[binary-encounter-Bethe (BEB) theory on G0W0 levels//ωB97X-D3(BJ)] gaseous SiI(NMe2)3, name: tris(dimethylamino)iodosilane (remark: not checked against measurements): incident electron energy at maximum ionization cross section = 69 eV
[binary-encounter-Bethe (BEB) theory on G0W0 levels//ωB97X-D3(BJ)] gaseous SnEt3, name: triethyltin (remark: not checked against measurements): incident electron energy at maximum ionization cross section = 66 eV
[binary-encounter-Bethe (BEB) theory on G0W0 levels//ωB97X-D3(BJ)] gaseous In(SH), name: (sulfanyl)indium (remark: not checked against measurements): incident electron energy at maximum ionization cross section = 60 eV
[binary-encounter-Bethe (BEB) theory on G0W0 levels//ωB97X-D3(BJ)] gaseous ZnEt(tBu), name: (tert-butyl)(ethyl)zinc (remark: not checked against measurements): incident electron energy at maximum ionization cross section = 75 eV
[binary-encounter-Bethe (BEB) theory on G0W0 levels//ωB97X-D3(BJ)] gaseous iPrOH, name: isopropanol (remark: not checked against measurements): incident electron energy at maximum ionization cross section = 79 eV
[binary-encounter-Bethe (BEB) theory on Hartree-Fock orbitals with an ωB97M-V threshold] gaseous GaMe2(hmds), name: (bis(trimethylsilyl)amido)dimethylgallium (remark: not checked against measurements): incident electron energy at maximum ionization cross section = 73 eV
[binary-encounter-Bethe (BEB) theory on G0W0 levels//ωB97X-D3(BJ)] gaseous SiF3(NEtMe), name: (ethylmethylamino)trifluorosilane (remark: not checked against measurements): incident electron energy at maximum ionization cross section = 90 eV
[binary-encounter-Bethe (BEB) theory on G0W0 levels//ωB97X-D3(BJ)] gaseous AlBr2, name: aluminium dibromide (remark: not checked against measurements): incident electron energy at maximum ionization cross section = 56 eV
[binary-encounter-Bethe (BEB) theory on G0W0 levels//ωB97X-D3(BJ)] gaseous InCpMe, name: (cyclopentadienyl)(methyl)indium (remark: not checked against measurements): incident electron energy at maximum ionization cross section = 70 eV
[binary-encounter-Bethe (BEB) theory on G0W0 levels//ωB97X-D3(BJ)] gaseous Hdmap, name: 1-dimethylamino-2-propanol (remark: not checked against measurements): incident electron energy at maximum ionization cross section = 78 eV
[binary-encounter-Bethe (BEB) theory on G0W0 levels//ωB97X-D3(BJ)] gaseous SiF3(iPr-amd), name: (N,N'-diisopropylacetamidinato)trifluorosilane (remark: not checked against measurements): incident electron energy at maximum ionization cross section = 84 eV
[binary-encounter-Bethe (BEB) theory on G0W0 levels//ωB97X-D3(BJ)] gaseous PMe2(NCO), name: (isocyanato)dimethylphosphine (remark: not checked against measurements): incident electron energy at maximum ionization cross section = 76 eV
[binary-encounter-Bethe (BEB) theory on G0W0 levels//ωB97X-D3(BJ)] gaseous (CF3)2C=CH2, name: hexafluoroisobutene (remark: not checked against measurements): incident electron energy at maximum ionization cross section = 110 eV
[binary-encounter-Bethe (BEB) theory on G0W0 levels//ωB97X-D3(BJ)] gaseous SiMe2Et, name: ethyldimethylsilicon (remark: not checked against measurements): incident electron energy at maximum ionization cross section = 67 eV
[binary-encounter-Bethe (BEB) theory on G0W0 levels//ωB97X-D3(BJ)] gaseous P(SiH3)3, name: tris(silyl)phosphine (remark: not checked against measurements): incident electron energy at maximum ionization cross section = 58 eV
[binary-encounter-Bethe (BEB) theory on G0W0 levels//ωB97X-D3(BJ)] gaseous Se(NMe2), name: (dimethylamido)selenium (remark: not checked against measurements): incident electron energy at maximum ionization cross section = 66 eV
[binary-encounter-Bethe (BEB) theory on G0W0 levels//ωB97X-D3(BJ)] gaseous CHBr2, name: dibromomethyl radical (remark: not checked against measurements): incident electron energy at maximum ionization cross section = 63 eV
[binary-encounter-Bethe (BEB) theory on G0W0 levels//ωB97X-D3(BJ)] gaseous Si(allyl)H3, name: (allyl)silane (remark: not checked against measurements): incident electron energy at maximum ionization cross section = 68 eV
[binary-encounter-Bethe (BEB) theory on G0W0 levels//ωB97X-D3(BJ)] gaseous Ga(NCO)2, name: bis(isocyanato)gallium (remark: not checked against measurements): incident electron energy at maximum ionization cross section = 90 eV
[binary-encounter-Bethe (BEB) theory on G0W0 levels//ωB97X-D3(BJ)] gaseous As(NEt2)2(OH), name: bis(diethylamino)(hydroxy)arsine (remark: not checked against measurements): incident electron energy at maximum ionization cross section = 74 eV
[binary-encounter-Bethe (BEB) theory on G0W0 levels//ωB97X-D3(BJ)] gaseous Mg(OEt)2, name: diethoxomagnesium (remark: not checked against measurements): incident electron energy at maximum ionization cross section = 75 eV
[binary-encounter-Bethe (BEB) theory on G0W0 levels//ωB97X-D3(BJ)] gaseous GaMe(NiPr2), name: (diisopropylamido)(methyl)gallium (remark: not checked against measurements): incident electron energy at maximum ionization cross section = 72 eV
[binary-encounter-Bethe (BEB) theory on G0W0 levels//ωB97X-D3(BJ)] gaseous NOI, name: iodooxonitrogen (remark: not checked against measurements): incident electron energy at maximum ionization cross section = 66 eV
[binary-encounter-Bethe (BEB) theory on G0W0 levels//ωB97X-D3(BJ)] gaseous SiMe(NMe2)3, name: tris(dimethylamino)(methyl)silane (remark: not checked against measurements): incident electron energy at maximum ionization cross section = 72 eV
[binary-encounter-Bethe (BEB) theory on G0W0 levels//ωB97X-D3(BJ)] gaseous BCl3, name: boron trichloride (remark: not checked against measurements): incident electron energy at maximum ionization cross section = 70 eV
[binary-encounter-Bethe (BEB) theory on G0W0 levels//ωB97X-D3(BJ)] gaseous SiFBr3, name: tribromofluorosilane (remark: not checked against measurements): incident electron energy at maximum ionization cross section = 68 eV
[binary-encounter-Bethe (BEB) theory on G0W0 levels//ωB97X-D3(BJ)] gaseous SnF2(OH), name: difluoro(hydroxo)tin (remark: not checked against measurements): incident electron energy at maximum ionization cross section = 95 eV
[binary-encounter-Bethe (BEB) theory on G0W0 levels//ωB97X-D3(BJ)] gaseous Sb(NMe2), name: (dimethylamido)antimony (remark: not checked against measurements; a ground state's spin is unsure): incident electron energy at maximum ionization cross section = 63 eV
[binary-encounter-Bethe (BEB) theory on G0W0 levels//ωB97X-D3(BJ)] gaseous GeH2F, name: fluorogermyl radical (remark: not checked against measurements): incident electron energy at maximum ionization cross section = 78 eV
[binary-encounter-Bethe (BEB) theory on Hartree-Fock orbitals with an ωB97M-V threshold] gaseous P(SiMe3)Cl2, name: dichloro(trimethylsilyl)phosphine (remark: not checked against measurements): incident electron energy at maximum ionization cross section = 69 eV
[binary-encounter-Bethe (BEB) theory on G0W0 levels//ωB97X-D3(BJ)] gaseous SbCl3(SMe2), name: trichloro(dimethyl sulfide)antimony (remark: not checked against measurements): incident electron energy at maximum ionization cross section = 65 eV
[binary-encounter-Bethe (BEB) theory on G0W0 levels//ωB97X-D3(BJ)] gaseous AlCl(OEt), name: chloro(ethoxo)aluminium (remark: not checked against measurements): incident electron energy at maximum ionization cross section = 71 eV